First-principles data

1. amorphous 1:2:1 indium-gallium-zinc oxide, O atom (bonded to 2 In and 2 Ga; 3.55 Å from the defect) at an O vacancy holding one H (charge +1; as H on metal; the missing O was bonded to 2 In, 1 Ga and 1 Zn; nearest metals Zn at 2.0 Å, In at 2.2 Å, In at 2.3 Å, Ga at 2.5 Å and In at 3.3 Å): DFT-r2SCAN (remark: such values missed their lab check; a learned potential made the glass) oxygen-17 quadrupolar coupling C_Q 2.10 MHz, asymmetry parameter η of the electric field gradient tensor 0.78
2. amorphous oxide of In and Ga in the atomic ratio 1:2, O atom (bonded to 1 In and 2 Ga; 3.34 Å from the defect) at an O vacancy holding one H (charge +1; as H on metal; the missing O was bonded to 1 In and 2 Ga; nearest metals Ga at 1.9 Å, In at 2.3 Å, Ga at 2.5 Å, Ga at 2.8 Å and Ga at 3.5 Å): DFT-r2SCAN (remark: such values missed their lab check; a learned potential made the glass; the sign means little, as η is near 1) oxygen-17 quadrupolar coupling C_Q 5.24 MHz, asymmetry parameter η of the electric field gradient tensor 0.90
3. amorphous oxide of Ga and Zn in the atomic ratio 2:1, O atom (bonded to 2 Ga and 1 Zn; 3.82 Å from the defect) at interstitial H (charge +1; as a hydroxyl; nearest metals Ga at 2.4 Å, Zn at 2.5 Å, Zn at 2.6 Å, Ga at 2.7 Å and Ga at 3.0 Å): LAK on r2SCAN geometries (remark: such values missed their lab check; a learned potential made the glass; includes a lasting rearrangement of the glass) oxygen-17 quadrupolar coupling C_Q 4.51 MHz
4. amorphous oxide of In and Ga in the atomic ratio 1:5, O atom (neighbours Ga at 1.84 Å (which has 4 O), Ga at 1.89 Å (3 O), In at 2.48 Å (6 O); 2.78 Å from the defect) at interstitial H (charge -1; as H on metal; nearest metals Ga at 1.6 Å, Ga at 2.9 Å, In at 3.4 Å, In at 3.4 Å and Ga at 3.5 Å): HSE06 on r2SCAN geometries (remark: such values missed their lab check; a learned potential made the glass; usually not the lowest form at this charge) oxygen-17 quadrupolar coupling C_Q 5.49 MHz, asymmetry parameter η of the electric field gradient tensor 0.36
5. amorphous 1:3:2 indium-gallium-zinc oxide, O atom (bonded to 1 In and 2 Ga; 3.74 Å from the defect) (the lower in coupling of 2 such) at interstitial H (charge +1; as a hydroxyl; nearest metals Ga at 2.4 Å, In at 2.5 Å, In at 2.5 Å, Zn at 2.7 Å and Ga at 2.9 Å): DFT-r2SCAN (remark: such values missed their lab check; a learned potential made the glass) oxygen-17 quadrupolar coupling C_Q 4.29 MHz, asymmetry parameter η of the electric field gradient tensor 0.67
6. amorphous InGaZnO4, O atom (bonded to 2 In and 2 Zn; 3.85 Å from the defect) at an O vacancy holding one H (charge -1; as H on metal; the missing O was bonded to 1 In, 1 Ga and 1 Zn; nearest metals Zn at 1.7 Å, In at 1.9 Å, Ga at 2.3 Å, Ga at 2.6 Å and Ga at 3.1 Å): DFT-r2SCAN (remark: such values missed their lab check; a learned potential made the glass; it may ionize in a larger cell; metals trap two of the electrons, and in HSE06 such forms are almost never as stable as charge +1) oxygen-17 quadrupolar coupling C_Q -1.71 MHz, asymmetry parameter η of the electric field gradient tensor 0.66
7. amorphous Ga-Zn oxide (Ga:Zn = 1:2), O atom (bonded to 2 Ga and 1 Zn at 1.87 to 1.90 Å), defect-free, quenched sample 5: DFT-r2SCAN (remark: such values missed their lab check; a learned potential made the glass) oxygen-17 quadrupolar coupling C_Q 4.56 MHz, asymmetry parameter η of the electric field gradient tensor 0.28
8. amorphous 3:1:1 indium-gallium-zinc oxide, O atom (neighbours Ga at 1.82 Å (which has 5 O), Ga at 1.85 Å (4 O), In at 2.47 Å (6 O); 2.35 Å from the defect) at an O vacancy with one H 2.8 Å away (charge -1; as H on metal; the missing O was bonded to 3 In; the metals nearest to the vacant site are In at 1.6 Å, In at 1.8 Å, In at 2.3 Å, In at 3.2 Å and Ga at 3.6 Å): LAK on r2SCAN geometries (remark: such values missed their lab check; a learned potential made the glass; it may ionize in a larger cell; metals trap two of the electrons, and in HSE06 such forms are almost never as stable as charge +1) oxygen-17 quadrupolar coupling C_Q 5.04 MHz, asymmetry parameter η of the electric field gradient tensor 0.22
9. amorphous 4:1:1 indium-gallium-zinc oxide, O atom (bonded to 2 In and 2 Ga; to 1 In and 2 Ga without the defect; 3.52 Å from the defect) at an O vacancy (charge 0; the missing O was bonded to 4 In; nearest metals In at 2.0 Å, In at 2.1 Å, In at 2.5 Å, In at 2.7 Å and Ga at 3.4 Å): LAK on r2SCAN geometries (remark: such values missed their lab check; a learned potential made the glass) oxygen-17 quadrupolar coupling C_Q 4.11 MHz
10. amorphous 2:3:1 indium-gallium-zinc oxide, O atom (bonded to 2 In and 1 Zn; 2.91 Å from the defect) at an O vacancy (charge 0; the missing O was bonded to 3 In; nearest metals In at 1.4 Å, In at 2.1 Å, In at 2.2 Å, Ga at 3.1 Å and Zn at 3.3 Å): HSE06 on r2SCAN geometries (remark: such values missed their lab check; a learned potential made the glass) oxygen-17 quadrupolar coupling C_Q 5.32 MHz
11. amorphous 3:2:1 indium-gallium-zinc oxide, O atom (bonded to 3 In and 1 Zn at 2.02 to 2.26 Å), quenched structure 7, no defects: HSE06 on r2SCAN geometries (remark: such values missed their lab check; a learned potential made the glass) oxygen-17 quadrupolar coupling C_Q 2.80 MHz
12. amorphous 10:1:1 indium-gallium-zinc oxide, O atom (bonded to 4 In at 2.11 to 2.42 Å), quenched structure 6, no defects: DFT-r2SCAN (remark: such values missed their lab check; a learned potential made the glass) oxygen-17 quadrupolar coupling C_Q -2.33 MHz, asymmetry parameter η of the electric field gradient tensor 0.66
13. Ga₂O₃ in the amorphous state, O atom (bonded to 3 Ga; 3.87 Å from the defect) at interstitial H (charge -1; as H on metal; nearest metals Ga at 1.6 Å, Ga at 2.0 Å, Ga at 2.7 Å, Ga at 2.9 Å and Ga at 2.9 Å): DFT-r2SCAN (remark: such values missed their lab check; a learned potential made the glass; usually not the lowest form at this charge) oxygen-17 quadrupolar coupling C_Q 4.21 MHz, asymmetry parameter η of the electric field gradient tensor 0.82
14. amorphous oxide of In and Zn in the atomic ratio 5:1, O atom (bonded to 3 In and 1 Zn at 2.11 to 2.19 Å), quenched structure 6, no defects: HSE06 on r2SCAN geometries (remark: such values missed their lab check; a learned potential made the glass) oxygen-17 quadrupolar coupling C_Q 1.56 MHz
15. amorphous In-Ga-Zn oxide (In:Ga:Zn = 2:1:2), O atom (bonded to 2 In and 2 Zn; 2.66 Å from the defect) at an O vacancy holding one H (charge +1; as H on metal; the missing O was bonded to 2 In and 1 Zn; nearest metals In at 2.1 Å, Zn at 2.5 Å, Zn at 2.6 Å, In at 2.7 Å and Zn at 3.2 Å): LAK on r2SCAN geometries (remark: such values missed their lab check; a learned potential made the glass) oxygen-17 quadrupolar coupling C_Q 2.58 MHz
16. amorphous oxide of In and Ga in the atomic ratio 2:1, O atom (bonded to 2 In and 1 Ga; 2.02 Å from the defect) at interstitial H (charge -1; as a hydroxyl; nearest metals In at 2.8 Å, In at 2.9 Å, Ga at 2.9 Å, In at 3.0 Å and In at 3.1 Å): LAK on r2SCAN geometries (remark: such values missed their lab check; a learned potential made the glass; metals trap two of the electrons, and in HSE06 such forms are almost never as stable as charge +1; includes a lasting rearrangement of the glass) oxygen-17 quadrupolar coupling C_Q 3.86 MHz
17. amorphous oxide of In and Zn in the atomic ratio 2:1, O atom (bonded to 3 In; 2.80 Å from the defect) at an O vacancy with one H 2.7 Å away (charge -1; as H on metal; the missing O was bonded to 3 In and 1 Zn; the metals nearest to the vacant site are In at 1.5 Å, In at 2.1 Å, Zn at 2.2 Å, In at 2.4 Å and In at 3.7 Å): DFT-r2SCAN (remark: such values missed their lab check; a learned potential made the glass; it may ionize in a larger cell; metals trap two of the electrons, and in HSE06 such forms are almost never as stable as charge +1) oxygen-17 quadrupolar coupling C_Q 3.99 MHz, asymmetry parameter η of the electric field gradient tensor 0.36
18. amorphous oxide of In and Zn in the atomic ratio 1:3, O atom (bonded to 2 In and 2 Zn; 3.88 Å from the defect) at an O vacancy holding one H (charge -1; as H on metal; the missing O was bonded to 1 In and 3 Zn; nearest metals In at 1.7 Å, Zn at 1.9 Å, Zn at 2.0 Å, Zn at 2.2 Å and Zn at 3.1 Å): HSE06 on r2SCAN geometries (remark: such values missed their lab check; a learned potential made the glass; it may ionize in a larger cell; metals trap two of the electrons, and in HSE06 such forms are almost never as stable as charge +1) oxygen-17 quadrupolar coupling C_Q -2.24 MHz
19. amorphous Ga-Zn oxide (Ga:Zn = 1:5), O atom (bonded to 2 Ga and 2 Zn; to 1 Ga and 2 Zn without the defect; 3.11 Å from the defect) at an O vacancy with one H 2.8 Å away (charge -1; as H on metal; the missing O was bonded to 1 Ga and 2 Zn; the metals nearest to the vacant site are Zn at 1.5 Å, Ga at 1.6 Å, Zn at 1.9 Å, Zn at 3.2 Å and Zn at 3.5 Å): LAK on r2SCAN geometries (remark: such values missed their lab check; a learned potential made the glass; metals trap two of the electrons, and in HSE06 such forms are almost never as stable as charge +1) oxygen-17 quadrupolar coupling C_Q 2.14 MHz
20. amorphous oxide of Ga and Zn in the atomic ratio 1:1, O atom (bonded to 2 Ga and 1 Zn; 3.84 Å from the defect) at an O vacancy holding one H (charge -1; as H on metal; the missing O was bonded to 2 Ga and 1 Zn; nearest metals Ga at 1.2 Å, Ga at 1.7 Å, Zn at 2.7 Å, Ga at 3.5 Å and Zn at 3.6 Å): DFT-r2SCAN (remark: such values missed their lab check; a learned potential made the glass; metals trap two of the electrons) oxygen-17 quadrupolar coupling C_Q 5.39 MHz, asymmetry parameter η of the electric field gradient tensor 0.10
21. amorphous oxide of In and Zn in the atomic ratio 1:5, O atom (bonded to 4 Zn; 2.50 Å from the defect) at an O vacancy with one H 4.0 Å away (charge -1; as H on metal; the missing O was bonded to 4 Zn; the metals nearest to the vacant site are In at 1.9 Å, Zn at 2.0 Å, Zn at 2.0 Å, Zn at 2.0 Å and In at 3.2 Å): DFT-r2SCAN (remark: such values missed their lab check; a learned potential made the glass; it may ionize in a larger cell; metals trap two of the electrons, and in HSE06 such forms are almost never as stable as charge +1; the sign means little, as η is near 1) oxygen-17 quadrupolar coupling C_Q 2.75 MHz, asymmetry parameter η of the electric field gradient tensor 0.95
22. amorphous oxide of In and Ga in the atomic ratio 1:1, O atom (bonded to 1 In and 2 Ga; 3.98 Å from the defect) at interstitial H (charge +1; as a hydroxyl; nearest metals Ga at 2.5 Å, In at 2.6 Å, In at 2.9 Å, Ga at 3.1 Å and Ga at 3.2 Å): DFT-r2SCAN (remark: such values missed their lab check; a learned potential made the glass) oxygen-17 quadrupolar coupling C_Q 6.62 MHz, asymmetry parameter η of the electric field gradient tensor 0.33
23. amorphous oxide of In and Zn in the atomic ratio 1:2, O atom (bonded to 3 In and 1 Zn at 2.05 to 2.18 Å), quenched structure 5, no defects: DFT-r2SCAN (remark: such values missed their lab check; a learned potential made the glass) oxygen-17 quadrupolar coupling C_Q 2.70 MHz, asymmetry parameter η of the electric field gradient tensor 0.81
24. amorphous 2:1:3 indium-gallium-zinc oxide, O atom (bonded to 4 Zn; 3.04 Å from the defect) at interstitial H (charge -1; as H on metal; nearest metals Zn at 1.7 Å, Ga at 1.8 Å, In at 2.6 Å, Ga at 3.0 Å and Zn at 3.0 Å): LAK on r2SCAN geometries (remark: such values missed their lab check; a learned potential made the glass; usually not the lowest form at this charge) oxygen-17 quadrupolar coupling C_Q -1.71 MHz